Calculated properties

GaAlAsSb [Pmc2<sub>1</sub>, no. 26], +1% isotropic strain within the (100) plane
functional: PBEsol+D3(BJ)
E<sub>strained</sub> − E<sub>unstrained</sub>: 2.090 meV/atom
average in-plane stress (tensile positive): 1.337 GPa

Ra<sub>2</sub>MgF<sub>6</sub> [I4/mmm, no. 139]
functional: HSE06 hybrid DFT
calculated energy band gap: 8.5 eV